{"formula": "monoclinic HfO2", "sg": "P21/c", "case": "Au on Hf's site, net spin 0 μB at charge -3 and 1 μB at charge -4", "xc": "DFT-r2SCAN", "remark": "it has rearranged away from the named sites; one charge is never the lowest (negative U); the host also self-traps holes; such energies were too low in their lab check", "vertical emission energy if radiative (hole capture at charge -4) [eV]": 2.69}
{"formula": "diamond cubic Si", "sg": "Fd-3m", "case": "Ag at a substitutional site, total magnetic moment 1 μB for q = 0 and 2 μB for q = -1", "xc": "DFT-r2SCAN", "remark": "the spin is unsure; such energies were too low in their lab check", "vertical emission energy if radiative (electron capture at charge 0) [eV]": 0.24, "vertical photoionization energy (electron release from charge -1) [eV]": 0.35, "vertical emission energy if radiative (hole capture at charge -1) [eV]": 0.42, "vertical photoionization energy (hole release from charge 0) [eV]": 0.53}
{"formula": "InGaZnO4", "sg": "P2/m", "case": "gallium–oxygen divacancy, no cation disorder, O site with first shell of 2 Ga + 2 Zn at mean distance 1.99 Å, net spin moment 2 μB in charge state +1 and 1 μB in charge state 0", "xc": "DFT-HSE06", "remark": "one charge is never the lowest (negative U); such energies were too low in their lab check", "vertical emission energy if radiative (electron capture at charge +1) [eV]": 1.01, "vertical photoionization energy (electron release from charge 0) [eV]": 2.99, "vertical photoionization energy (hole release from charge +1) [eV]": 2.01}
{"formula": "diamond-cubic Ge", "case": "Rh at a substitutional site, total magnetic moment 0 μB for q = +1 and 1 μB for q = 0", "xc": "DFT-r2SCAN", "remark": "such energies were too low in their lab check", "vertical emission energy if radiative (electron capture at charge +1) [eV]": 0.31, "vertical photoionization energy (electron release from charge 0) [eV]": 0.35, "vertical emission energy if radiative (hole capture at charge 0) [eV]": 0.10, "vertical photoionization energy (hole release from charge +1) [eV]": 0.14}
{"formula": "β-Ga2O3", "case": "N at the O position, O site, CN = 3 (Ga), d_avg = 1.91 Å, M = 0 μB (q = +3), 1 μB (q = +2), metastable at q = +3", "xc": "DFT-r2SCAN", "remark": "one charge is never the lowest (negative U); a lower electronic state was found; one charge would lose its carrier to a band; such energies were too low in their lab check", "vertical emission energy if radiative (electron capture at charge +3) [eV]": 1.93}
{"formula": "β-Si3N4", "case": "Y at the Si position, total magnetic moment 1 μB for q = 0 and 0 μB for q = -1", "xc": "DFT-HSE06", "remark": "such energies were too low in their lab check", "vertical emission energy if radiative (electron capture at charge 0) [eV]": 4.31, "vertical photoionization energy (hole release from charge 0) [eV]": 1.45}
{"formula": "wurtzite GaN", "sg": "P6_3mc", "case": "Mn at the Ga position, total magnetic moment 4 μB for q = 0 and 5 μB for q = -1", "xc": "DD-r2SCAN", "remark": "such values missed their lab check", "vertical emission energy if radiative (electron capture at charge 0) [eV]": 1.20, "vertical photoionization energy (electron release from charge -1) [eV]": 2.57, "vertical emission energy if radiative (hole capture at charge -1) [eV]": 1.12, "vertical photoionization energy (hole release from charge 0) [eV]": 2.49}
{"formula": "4H-SiC", "sg": "P63mc", "case": "In on Si's site, on the hexagonal site of Si, net spin 1 μB at charge 0 and 0 μB at charge -1", "xc": "HISS", "remark": "such values missed their lab check", "vertical emission energy if radiative (electron capture at charge 0) [eV]": 2.69, "vertical photoionization energy (electron release from charge -1) [eV]": 3.46, "vertical emission energy if radiative (hole capture at charge -1) [eV]": 0.22, "vertical photoionization energy (hole release from charge 0) [eV]": 0.99}
{"formula": "zinc-blende SiGe", "case": "Fe at the Si position, ordered alloy, total magnetic moment 5 μB for q = -1 and 4 μB for q = -2", "xc": "HISS", "remark": "such values missed their lab check", "vertical emission energy if radiative (electron capture at charge -1) [eV]": 0.45, "vertical photoionization energy (electron release from charge -2) [eV]": 0.51, "vertical emission energy if radiative (hole capture at charge -2) [eV]": 0.84, "vertical photoionization energy (hole release from charge -1) [eV]": 0.90}
{"formula": "rock-salt MgO", "case": "P at the O position, total magnetic moment 0 μB for q = +3 and 1 μB for q = +2", "xc": "DFT-HSE06", "remark": "it has rearranged away from the named sites; a lower electronic state was found; one charge is never the lowest (negative U); such energies were too low in their lab check", "vertical emission energy if radiative (electron capture at charge +3) [eV]": 1.15, "vertical photoionization energy (hole release from charge +3) [eV]": 5.39}
{"formula": "zinc-blende GaP", "sg": "F-43m", "case": "W at the Ga position, total magnetic moment 2 μB for q = +1 and 1 μB for q = 0", "xc": "DFT-r2SCAN", "remark": "such energies were too low in their lab check", "vertical emission energy if radiative (electron capture at charge +1) [eV]": 0.94, "vertical photoionization energy (electron release from charge 0) [eV]": 1.11, "vertical emission energy if radiative (hole capture at charge 0) [eV]": 0.74, "vertical photoionization energy (hole release from charge +1) [eV]": 0.90}
{"formula": "α-quartz SiO2", "sg": "P3221", "case": "Te on O's site, net spin 2 μB at charge +2 and 1 μB at charge +1, in a metastable form at charge +2", "xc": "DD-r2SCAN", "remark": "such values missed their lab check", "vertical emission energy if radiative (electron capture at charge +2) [eV]": 5.52, "vertical photoionization energy (electron release from charge +1) [eV]": 9.70, "vertical emission energy if radiative (hole capture at charge +1) [eV]": 0.88, "vertical photoionization energy (hole release from charge +2) [eV]": 5.06}
{"formula": "monoclinic ZrO2", "sg": "P2_1/c", "case": "Re at the Zr position, total magnetic moment 0 μB for q = +3 and 1 μB for q = +2", "xc": "DFT-HSE06", "remark": "such energies were too low in their lab check", "vertical emission energy if radiative (electron capture at charge +3) [eV]": 2.90, "vertical photoionization energy (electron release from charge +2) [eV]": 4.71}
{"formula": "wurtzite AlN", "sg": "P6_3mc", "case": "Ni at the Al position, total magnetic moment 2 μB for q = +1 and 3 μB for q = 0", "xc": "HISS", "remark": "such values missed their lab check", "vertical emission energy if radiative (electron capture at charge +1) [eV]": 5.57, "vertical photoionization energy (hole release from charge +1) [eV]": 1.05}
{"formula": "α-Al2O3", "sg": "R-3c", "case": "interstitial Au, net spin 1 μB at charge 0 and 0 μB at charge -1", "xc": "DFT-r2SCAN", "remark": "one charge is never the lowest (negative U); such energies were too low in their lab check", "vertical emission energy if radiative (electron capture at charge 0) [eV]": 1.18, "vertical photoionization energy (electron release from charge -1) [eV]": 4.15, "vertical emission energy if radiative (hole capture at charge -1) [eV]": 3.00, "vertical photoionization energy (hole release from charge 0) [eV]": 5.97}
{"formula": "HfSiO4", "sg": "I41/amd", "case": "vacancy of Hf, net spin 1 μB at charge +1 and 0 μB at charge 0", "xc": "HISS", "remark": "such values missed their lab check", "vertical emission energy if radiative (electron capture at charge +1) [eV]": 4.92, "vertical photoionization energy (electron release from charge 0) [eV]": 8.17, "vertical photoionization energy (hole release from charge +1) [eV]": 3.28}
{"formula": "hexagonal La2O3", "sg": "P-3m1", "case": "O vacancy, O site, CN = 4 (La), d_avg = 2.39 Å, M = 1 μB (q = -1), 2 μB (q = -2), metastable at q = -1", "xc": "HISS", "remark": "one charge is never the lowest (negative U); the spin is unsure; the host also self-traps holes; such values missed their lab check", "vertical emission energy if radiative (hole capture at charge -2) [eV]": 4.63}
{"formula": "HfZrO4", "sg": "Pc", "case": "Co at the Hf position, spin state with total moment 4 μB for defect charge +1 and 5 μB for defect charge 0, metastable form of the defect at charge +1", "xc": "DD-r2SCAN", "remark": "the same atoms are lower as another defect; may be a broken-symmetry spin state; such values missed their lab check", "vertical emission energy if radiative (electron capture at charge +1) [eV]": 4.26}
{"formula": "zinc-blende GaAs", "sg": "F-43m", "case": "Si on Ga's site next to a vacancy of As, net spin 1 μB at charge +1 and 0 μB at charge 0", "xc": "HISS", "remark": "one charge is never the lowest (negative U); such values missed their lab check", "vertical emission energy if radiative (electron capture at charge +1) [eV]": 0.80, "vertical photoionization energy (electron release from charge 0) [eV]": 1.52, "vertical emission energy if radiative (hole capture at charge 0) [eV]": 0.20, "vertical photoionization energy (hole release from charge +1) [eV]": 0.92}